First-principles data

Task: estimate the r2SCAN+rVV10//rev-vdW-DF2 result for the bond scission of adsorbed CHCH2CH2C that gives CCH2CH2C* and H* on iridium (211) (remark: the same calculation in rev-vdW-DF2 missed its lab check).
Answer: transition-state energy relative to the adsorbed reactant 0.25 eV

Task: estimate the harmonic transition-state theory on r2SCAN+rVV10//rev-vdW-DF2 result for the reaction Ti(cyclo[CCHCHCHCH])(CH3)2(Cp)* → Ti(CH3)2(Cp)* + cyclo[CCHCHCHCH]* on N/Ti-terminated TiN(100) (remark: the same calculation in rev-vdW-DF2 missed its lab check on barriers; only an estimate, as no saddle converged).
Answer: log10 k_fwd (s⁻¹) at 200 °C 6.9, log10 k_fwd (s⁻¹) at 300 °C 8.1 and log10 k_fwd (s⁻¹) at 400 °C 8.9

Task: estimate the r2SCAN+rVV10 result for w-AlN:In with In at 16.7% of cation sites (Al40In8N48 SQS (one configuration), (0001) film strained biaxially by +3%, homogeneous +P to -P or reverse switching through the layered hexagonal structure) (remark: this method missed its lab check; real films switch at far lower fields).
Answer: intrinsic coercive field from max. dE/dP along the path, forward switching 28.5 MV/cm and intrinsic coercive field from the maximum slope of the switching path, backward 28.4 MV/cm

Task: estimate the PBE0-D3(BJ)//ωB97X-D3(BJ) result for TeBr(NH2) → Te(NH2) + Br (gas phase) (remark: not checked against measurements).
Answer: BDE at 0 K 2.33 eV

Task: estimate the DD-RSH-CAM result for yttrium substituting for magnesium in rock-salt magnesium oxide (remark: a lower state may be missing; a further charge may be stable; this method missed its lab check).
Answer: max. stable charge state q 1 e and lowest stable charge state q 0.00 e

Q: What does binary-encounter-Bethe (BEB) theory on Hartree-Fock orbitals with an ωB97M-V threshold give for gaseous Si(GeH3)F3 (name: trifluoro(germyl)silane) (remark: not checked against measurements)?
A: The total ionisation cross section σ_ion for 100 eV electrons is 8.72 Å², the total ionisation cross section σ_ion for 200 eV electrons is 7.39 Å², the total ionisation cross section σ_ion for 500 eV electrons is 4.61 Å² and the total ionisation cross section σ_ion for 1000 eV electrons is 2.87 Å².

Task: estimate the rev-vdW-DF2 result for the W_Se substitution with a neighbouring V_Se on the far side of free-standing 1L 2H-WSe2 (remark: such values missed their lab check).
Answer: ε(0/−) − E_v 1.45 eV, E_c − ε(0/−) 0.15 eV and (0/-1) transition level referenced to vacuum -3.87 eV

Task: estimate the HISS + one-dimensional multiphonon theory with HSE06 coupling result for the hafnium self-interstitial in monoclinic hafnium oxide (P21/c) (spin-polarized, total moment 1 μB at charge state +3 and 0 μB at charge state +2) (remark: other routes probably dominate; such values missed their lab check badly, and real capture can be far faster).
Answer: electron capture cross section by direct multiphonon emission at room temperature for the defect in charge state +3 5.1e-17 cm²

Q: What does optB88-vdW on rev-vdW-DF2 geometries give for an ordered monolayer of the phosphonic acid C11H23O3P (R-PO(OH)2 → RPO3H* + H*, R = undec-10-enyl, H* on a surface anion) on bare (0001)-oriented α-Al2O3 substrate (surface density 5.11 molecules per nm², 1 in each cell) (remark: not checked against measurements; protons moved, so the layer isn't quite the equation's product; includes a rearrangement of the surface)?
A: The energy change per molecule on reaction of the gas with the uncoated surface (negative if energy is released) is -4.74 eV.

Task: estimate the ωB97M-V//ωB97X-D3(BJ) result for the gas-phase dissociation CrO2Cl → CrO2 + Cl (remark: not checked against measurements; the double hybrid and the other functionals disagree).
Answer: BDE at 0 K 3.47 eV

Q: What does RPBE//rev-vdW-DF2 give for the dissociation of SiH2F* into SiHF* and H* on Si-terminated hexagonal MoSi2(10-11) (remark: the surface itself rearranges; a pose with a barely broken bond is lower; the top lies below the separated reactants or products)?
A: The transition-state energy relative to the adsorbed reactant is -0.06 eV.

Task: estimate the r2SCAN+rVV10 result for the reaction MoO2Cl2 → MoO2Cl* + Cl* at a full inhibitor layer of acetylacetone (enol) (bound by Hacac → C5H7O2* + ½ H2; 3.3 per nm²) on bare Mo(110) (1.54 nm² cell) (remark: not checked against measurements; an unconfirmed saddle; the adsorbed precursor is ionized, so this holds only at about one per cell).
Answer: E_a from the adsorbed state 1.22 eV

Task: estimate the r2SCAN+rVV10 result for oxygen in an interstitial position in molybdenite (molybdenum disulfide) (P63/mmc).
Answer: nearest-neighbour O–S distance, charge state 0 1.48 Å

Task: estimate the TASK on r2SCAN geometries result for β-phase Ga2O3 (C2/m) doped on Ga sites to Mo/(Mo + Ga) = 2.5 at.% (9.5×10²⁰ Mo atoms/cm³) (neutral impurity under periodic boundary conditions, site surrounded by 6 O, cell held at the undoped r2SCAN lattice, without spin-orbit coupling) (remark: not checked against measurements).
Answer: computed mean energy of the lowest majority-spin impurity band in the gap (above the valence band edge) 2.48 eV, computed bottom of the lowest majority-spin impurity band in the gap (above the valence band edge) 2.47 eV, computed top of the lowest majority-spin impurity band in the gap (above the valence band edge) 2.49 eV, filling fraction of the lowest in-gap impurity band in the majority spin channel 100 %, share on Mo of the lowest majority-spin impurity band in the gap 82 % and share on Mo's neighbors of the lowest majority-spin impurity band in the gap 10 %

Task: estimate the r2SCAN on r2SCAN+rVV10 geometries result for a Cl atom (bonded to Si of the surface) of reacted TaCl5 (split into Cl3Ta (on Co and Si), Cl (on Si) and Cl (on Co and Si)) on bare CoSi2(111) slab whose topmost trilayer is Si–Co–Si (adsorption density 0.91 nm⁻²) (remark: other products may be lower).
Answer: Q_Bader of Cl (ground state) -0.74 e, QTAIM charge of Cl in the presence of the core hole, including the hole's charge -0.06 e and increase in the adsorbate's Bader electron population with the core hole (an overestimate of the charge transfer) 0.50

Q: What does transition-state theory on rev-vdW-DF2//r2SCAN+rVV10 give for the etch step (*O)3Si(OH) + HCl(g) → (*O)3SiCl + H2O(g) (HCl replacing OH) on α-quartz SiO2(10-10) with 7.6 vicinal silanols per nm² (in-plane cell area of 1.31 nm²) (remark: r2SCAN+rVV10 missed its lab check on barriers)?
A: The base-10 logarithm of the reaction rate in s⁻¹ per unoccupied site, starting from the gaseous reactant at 1 Torr and 25 °C is -16.5, the base-10 logarithm of the reaction rate in s⁻¹ per unoccupied site, starting from the gaseous reactant at 1 Torr and 250 °C is -8.6, the base-10 logarithm of the reaction rate in s⁻¹ per unoccupied site, starting from the gaseous reactant at 1 Torr and 600 °C is -4.3, the log10 of the elementary-step rate constant in s⁻¹ from the adsorbed state at T = 25 °C is -12.2, the log10 of the elementary-step rate constant in s⁻¹ from the adsorbed state at T = 250 °C is -1.9 and the log10 of the elementary-step rate constant in s⁻¹ from the adsorbed state at T = 600 °C is 3.6.

Q: What does transition-state theory on r2SCAN+rVV10 (no better than guessing on published processes) give for the initial uptake of bis(cyclopentadienyl)cobalt after the inhibitor acetylacetone (enol) (100 Pa; a layer with a one-molecule gap in each cell wherever it stays) on bare Cu(111) vs. methylated amorphous SiO2 standing in for SiOCH, σ(Si-CH3) = 2.8 nm⁻², σ(OH) = 1.4 nm⁻² (precursor pressure of 10 Pa) (remark: this method missed its lab check on sticking probabilities; first steps on ideal surfaces, not a film's selectivity; one patch of a glass that a learned potential made; the slab may have a lower form; this approach missed its lab check on selectivity; uptake on Cu(111) is rough)?
A: The orders of magnitude by which uptake on Cu(111) is faster than on SiOCH at 150 °C is 4.7, the orders of magnitude by which uptake on Cu(111) is faster than on SiOCH at 250 °C is 3.6 and the orders of magnitude by which uptake on Cu(111) is faster than on SiOCH at 350 °C is 2.8.

Q: What does r2SCAN+rVV10 give for coherently strained Os on Al(111) (3 atomic layers)?
A: The Φ is 5.47 eV, the minimum interatomic distance between the first monolayer and substrate Al is 2.63 Å, the absolute Hirshfeld spin moment per atom of the top layer is 0.00 Bohr magnetons and the d-band center of the top layer relative to the Fermi level is -1.71 eV.

Task: estimate the PBEsol + Boltzmann transport with a constant relaxation time result for Y5Pd2In4 (Pbam) (r2SCAN structure, axes c < a < b) (remark: the same calculation in r2SCAN missed its lab check on Hall coefficients for a constant mean free path; a component's sign depends on the scattering that is assumed; so anisotropic that a polycrystal's value can lie far from the mean).
Answer: weak-field ordinary Hall coefficient at 295 K with the magnetic field along the a axis -5.55 ×10⁻¹⁰ m³/C, ordinary Hall coefficient for B ∥ b and ω_cτ ≪ 1 at 295 K (R_H < 0 for electrons) 2.14 ×10⁻¹⁰ m³/C, ordinary part of the weak-field Hall coefficient at 295 K for H//c (R_H < 0 if electron-like) 4.47 ×10⁻¹⁰ m³/C and directionally averaged low-field Hall coefficient R_0 at T = 295 K 0.356 ×10⁻¹⁰ m³/C

Q: What does GGA-PBEsol give for adsorbed atomic N on the (100) surface of Cu (Fm-3m) (unreconstructed, with the step along [011], on the vicinal (9 -1 1) surface with terraces 11.4 Å wide, one N per 7.6 Å of step, with N at the step, bonded to 2 Cu of the step's edge and 1 Cu of the step's foot) (remark: not checked against measurements; on a coarse k-mesh; may be a saddle)?
A: The energy relative to the most stable step site is 0.89 eV.

Q: What does rev-vdW-DF2 give for Al(CH3CH(CH2)CH3)Cp adsorbed on Al-terminated RuAl(100) (remark: this method missed its lab check)?
A: The formation energy w.r.t. Al(s) + CH4(g) + H2(g) is 7.19 eV.

Task: estimate the rev-vdW-DF2//r2SCAN+rVV10 result for the reaction Ga(Me2amd)2* + F* → Ga vacancy + GaF(Me2amd)2(g) (Me2amd = N,N'-dimethylacetamidinate) at a top Ga atom (originally bonded to 3 F and 2 O) on fluorinated β-Ga2O3(010), θ(F) = 11.6 nm⁻² (cell area 1.37 nm²) (remark: not checked against measurements; a state may be metastable; the surface is metastable, as it has a lower form).
Answer: desorption energy of the volatile etch product 4.51 eV

Q: What does GGA-PBEsol give for tetragonal P42/nmc ZrO2 co-doped with Al on 12.5% of cation sites and F on 6.25% of anion sites (relaxed lattice parameters and positions (zero stress), one Zr28Al4O60F4 SQS, no configurational averaging) (remark: the same calculation in r2SCAN+rVV10 missed its lab check; the polar phase is strongly distorted; a more distorted form of the stress-free polar phase is lower)?
A: The energy relative to the polar orthorhombic Pca2_1 phase is -28.9 meV per formula unit.

Task: estimate the scalar-relativistic r2SCAN result for a pair of neutral Sb and Pt atoms in vacuum (lowest-energy spin-unrestricted solution found).
Answer: net number of unpaired electrons at 0.4 Å 1, net number of unpaired electrons at 0.45 Å 1, net number of unpaired electrons at 0.5 Å 1, net number of unpaired electrons at 0.7 Å 1, net number of unpaired electrons at 0.8 Å 1 and net number of unpaired electrons at 0.9 Å 1

Task: estimate the optB88-vdW//rev-vdW-DF2 result for the reaction Ru(CO)4* → Ru(CO)3* + CO* on Ru(0001) precovered with 3.9 H per nm² (1.02 nm² cell) (remark: the same calculation in rev-vdW-DF2 missed its lab check on clean surfaces' barriers; the search may have missed a lower arrangement of the layer; an earlier saddle may be higher; the clean surface's value is doubtful).
Answer: difference in gas-referenced transition-state energy between the covered and clean surfaces (covered − clean) 0.12 eV

Task: estimate the r2SCAN with a full core hole result for an O atom (neighbours Ga at 1.86 Å (which has 4 O), Ga at 1.91 Å (5 O), Zn at 2.00 Å (4 O)) in a-InGaZnO4 cooled at a rate of 3 × 10¹² K/s (pristine structure from quench run 3, 1 eV line broadening, absolute energy scale set by the measured peak of ZnO) (remark: such values missed their lab check; a learned potential made the glass).
Answer: O K-edge onset energy (σ = 0.25 Mb) 532.48 eV, E_centroid (O K-edge XAS, 528–548 eV) 538.66 eV, O K-edge XAS peak position (1st of 3 peaks) 534.9 eV, O K-edge XAS peak position (peak 2 of 3) 538.7 eV and O K-edge XAS peak energy E_peak (3rd of 3) 540.5 eV

Task: estimate the RPBE ΔSCF on r2SCAN+rVV10 geometries result for a surface Si atom (bonded to 2 Si and 4 Ti, and to S of the adsorbate; 0.1 Å above the adsorbate-free surface's top heavy atom) beside reacted H2S (split into SH (on Si and Ti) and H (on Si and Ti)) on clean C54-TiSi2(001) slab (adsorption density 0.64 nm⁻²) (remark: its lab check passed, but had no case like this; the thin slab distorts; the surface is metastable, as it has a lower form; other products may be lower).
Answer: binding energy E_b of the silicon 2p3/2 level with respect to the Fermi energy after calibration to one experimental line 99.70 eV and XPS chemical shift of Si 2p3/2 from the substrate component 0.62 eV

Task: estimate the CCSD(T)//PBE0-D3(BJ) result for the gas-phase reaction Si(iBu)(OMe)3 → Si(OMe)3 + iBu.
Answer: BDE_298 394.5 kJ/mol

Task: estimate the r2SCAN ΔSCF result for yttrium substituting for germanium in tetragonal germanium dioxide (charge -1, atom: O with 2 Ge at 1.82 Å and 1 Y at 2.13 Å, 2.1 Å from the defect) (remark: such values missed their lab check).
Answer: binding-energy shift of the O 1s photoemission peak from its position in the defect-free material -1.10 eV, initial-state term of ΔE_B(O 1s) (defective minus perfect crystal) -1.32 eV and screening contribution to the O 1s binding-energy shift with respect to the pristine crystal 0.22 eV

Task: estimate the r2SCAN + Boltzmann transport with a constant mean free path result for Ta5As4 (I4/m) (relaxed using the r2SCAN functional) (remark: this method missed its lab check; so anisotropic that a polycrystal's value can lie far from the mean).
Answer: apparent carrier density 1/(e·abs(⟨R_H⟩)) at 295 K 0.781 ×10²² cm⁻³ and ratio of Hall mobility to mean free path (in nm) at 295 K 2.62 cm²/Vs

Q: What does binary-encounter-Bethe (BEB) theory on Hartree-Fock orbitals with an ωB97M-V threshold give for gaseous SiH3(OSiMe3) (name: (trimethylsiloxy)silane) (remark: not checked against measurements)?
A: The total ionisation cross section σ_ion for 12 eV electrons is 0.433 Å², the total ionisation cross section σ_ion for 15 eV electrons is 1.70 Å², the total ionisation cross section σ_ion for 20 eV electrons is 5.64 Å², the total ionisation cross section σ_ion for 30 eV electrons is 11.4 Å², the total ionisation cross section σ_ion for 50 eV electrons is 16.1 Å² and the total ionisation cross section σ_ion for 70 eV electrons is 17.0 Å².

Q: What does HSE06 on r2SCAN geometries give for GaAs (F-43m) with S on 3.7% of the As sites (8.1×10²⁰ cm⁻³) (periodic array of neutral dopants, at the undoped r2SCAN lattice, no spin-orbit coupling) (remark: not checked against measurements)?
A: The v_doped/v_undoped (band velocity at the Fermi surface, supercell folding corrected) is 0.89, the spectral weight of the band crossing E_F after unfolding is 80 %, the S character of the band at the Fermi surface is 7.0 % and the replaced-atom character of the undoped band at the Fermi surface is 1.4 %.